Simulation summary

formula, space group, case, functional, remark, result
Mn3Co3Pt2, "P4mm, #99", under biaxial strain of +1% in the (001) plane, MACE-MPA-0 (machine-learned potential), not the ground state, E_strain 1.449 meV/atom; mean biaxial stress (tension positive) 1.736 GPa
ScGaAl2N4, "Cm, #8", -, PBE, -, hole effective mass (harmonic mean over directions) 1.673 mₑ
Hf2TiSnO8, Immm, +0.75% uniaxial strain along [010], PBEsol, -, lattice parameter a 6.281 angstrom; cell parameter along the b axis 6.737 angstrom; unit-cell edge length c 6.746 angstrom; ρ_calc 7.582 g cm⁻³; mean distance to the closest neighbouring atom 2.012 angstrom; shortest Hf–X distance (X in the first shell) 2.063 angstrom
GeSiCSn, "R3m, #160", -, PBEsol, -, enthalpy of formation 0.36 eV/atom
tetragonal BiOBr, "P4/nmm, #129", -, LDA, -, bulk modulus K 51 GPa
Ta3Si5, "P4/mmm, #123", -, PBEsol, -, electronic DOS in a window of about ±0.2 eV centered on the Fermi energy 0.775 states/eV per atom
BeCd2ZnSe4, "Pm, #6", under biaxial strain of +1.5% in the (100) plane, PBE0@PBE, -, calculated smallest direct gap 2.540 eV
TiWO5, "Pmn21, #31", shear strain of +2.25% between the [010] and [100] directions, PBE, -, calculated E_gap 1.00 eV